According to hybrid DFT (HSE06), NaLi<sub>2</sub>VS<sub>2</sub>Se<sub>2</sub> (Cmm2) (remark: doubtful: it includes the strain energy of another functional's geometry) has an energy of mixing ΔE<sub>mix</sub> (reference states: Li<sub>3</sub>VS<sub>2</sub>Se<sub>2</sub> and Na<sub>3</sub>VS<sub>2</sub>Se<sub>2</sub>, both in space group Cmm2) of -4.059 meV atom⁻¹.